Simulation summary

Compound  Space group  Theory  Bulk modulus [GPa]
Ag3Br2Cl2  P-1  MACE-MPA-0 (machine-learned potential)  17